Within rev-vdW-DF2, solid Fe(C13H9)(C5H5) (C13H9 has SMILES c1ccc2c(c1)cc1cccc[c-]12) (molecular crystal, space group Cmc21, 2 formula units per primitive cell) (remark: this method missed its lab check on differences between like compounds; melting and decomposition are ignored; this method overstates metal-organics' vapor pressures, on average over tenfold; a very soft mode may overstate the entropy and pressure; this functional's sublimation energies depend on the pseudopotentials) is found to have a vapour pressure at 25 °C expressed as log₁₀(p/Pa) of -2.3, a vapour pressure at 75 °C expressed as log₁₀(p/Pa) of 0.3, a vapour pressure at 125 °C expressed as log₁₀(p/Pa) of 2.3, a vapour pressure at 175 °C expressed as log₁₀(p/Pa) of 3.8 and a temperature at which the vapour pressure of the solid reaches 1 Torr of 393 K.

the reaction Hf(cyclo[CCHCHCHCH])CpCl* → Hf(cyclo[CCHCHCHCH])Cl* + (Cp)* on Hf/N-terminated HfN(100) was studied in r2SCAN+rVV10//rev-vdW-DF2 (remark: the same calculation in rev-vdW-DF2 missed its lab check), where its Ea from the adsorbed reactant equals 1.12 eV.